Calculated properties

## EuCdSn (P63mc), (10-10) surface, ending in half a plane of Eu over CdSn
r2SCAN results
Eu surface-atom displacement along the outward normal, referenced to the slab center: -0.23 Å

## T2-phase B2GeTa5 (001) surface, half a plane of Ge termination above 2 Ta
r2SCAN results
Ge surface-atom displacement along the outward normal, referenced to the slab center: -0.06 Å